| formula | space group | case | functional | remark | result |
|---|---|---|---|---|---|
| O vacancy with added 2 H near the interface of amorphous Al2O3 on ZnO(11-20) | - | 0.5 Å into the amorphous Al2O3 from interface 1 | DFT-HSE06 | one site in one model | net magnetic moment (spin only) in charge state +1 1 Bohr magnetons; largest atomic Hirshfeld spin population, on H, charge state +1 0.36 Bohr magnetons |
| MgZn7Se8 | F-43m | Pb on Zn's site, an ordered alloy, on the 4b site with 4 Se neighbours at a mean 2.47 Å | DFT-HSE06 | - | closest lead–selenium distance, charge state +2 2.65 Å; displacement of Pb from the lattice site in charge state +2 0.04 Å; closest lead–selenium distance, charge state +1 2.76 Å; displacement of Pb from the lattice site in charge state +1 0.02 Å; closest lead–selenium distance, charge state 0 2.82 Å; displacement of Pb from the lattice site in charge state 0 0.13 Å |
| bilayer van der Waals heterostructure of CdCl₂ on GaSe with parallel AbbA CaB stacking | - | sites lettered from the bottom, anions in capitals, strained to a common lattice | optB86b-vdW | not checked against measurements; sensitive to the choice of valence shells | ΔE relative to the AbbA BcA configuration -1.09 meV per unit cell; interlayer spacing d (between the facing atomic planes) 3.108 Å |
| hydrogen-terminated germanium (111) with one Ge-H bond per top-layer atom | - | etch step (*Ge)GeHCl2 + H2O(g) → *GeH + GeHCl2(OH)(g) (H2O breaking the last Ge-Ge back bond), 1.25 nm² cell | HSE06-D3(BJ)//r²SCAN+rVV10 | not checked against measurements | pre-reaction adsorption energy (negative = favorable) -0.24 eV; reaction energy from separated reactants to separated products 0.73 eV; reaction energy before product desorption (relative to isolated reactants) 0.37 eV; desorption energy of the gas-phase product 0.36 eV |
| SiO₂-covered Si(110) | - | O atom (bonded to 2 Si at 1.62 Å with an angle of 127°; 2.2 Å from the defect's centre; 5.3 Å into the amorphous SiO2 from the interface) at a Si dangling bond (backed by three O) with added Cl (charge 0; 4.6 Å into the amorphous SiO2 from the interface) in a stack | DFT-HSE06 | one small model of the interface | q_O (IAO, ground state) -0.91 e |
| HfAl₂O₅ in non-crystalline form | - | reaction Hf-O + HCl → Hf-Cl + H-O of one molecule with one Hf-O bond, at one 2.3 Å bond picked for a low transition state, with the attacked Hf bonded to 7 O, and the leaving O to 2 Al and 1 Hf at angles of 99° and 128° to the bond | rev-vdW-DF2 on r²SCAN+rVV10 geometries | the same calculation in r2SCAN+rVV10 missed its lab check on reaction energies; a learned potential made the glass; other bonds change too; the search is unsure in glasses with a metal; the molecule falls apart with no barrier; the attacked bond doesn't fully break; includes a lasting rearrangement of the glass | overall reaction energy from the free gas molecule and guest-free glass to the product (negative if downhill) -0.28 eV |
| Ru substituting for Al at the Σ3 (112)[1-10] symmetric tilt grain boundary in L12 Al3Sc | - | one solute atom per 1.64 nm² | DFT-r2SCAN | not checked against measurements; the host has moments that may be an artifact; the cut leaves faces that lie above the crystal's plain ones | ΔW_sep per solute atom (Rice-Wang), as-cleaved solute site, negative for embrittlement 1.45 eV; work of separation with solute minus that without, per area (solute not moved to another surface site after cleavage) 0.14 J/m^2; free-surface segregation energy ΔE_seg^FS in Al₃Sc, relative to the solute on a substitutional bulk site, with the solute where cleavage leaves it (negative = segregation favored) 1.24 eV |
| ZnO (P63mc) with Hf on 6.25% of the Zn sites (2.6×10²¹ cm⁻³) | - | periodic array of neutral dopants, at the undoped r2SCAN lattice, site symmetry 3m, no spin-orbit coupling | LAK on r²SCAN geometries | the same calculation in HSE06 missed its lab check; another form is close in energy, and other methods may prefer it | theoretical shift in band-gap energy when the undoped host is given as many electrons, balanced by a uniform positive background charge -0.065 eV; upward shift of the absorption onset energy (pristine host, same electron density, uniform neutralising background) 2.681 eV; optical effective mass m*_opt of the dopant-free host with as many extra electrons and a uniform neutralizing background 0.695 m₀; unscreened plasma energy E_p of the undoped host with an equal conduction-electron density on a uniform positive background 3.24 eV |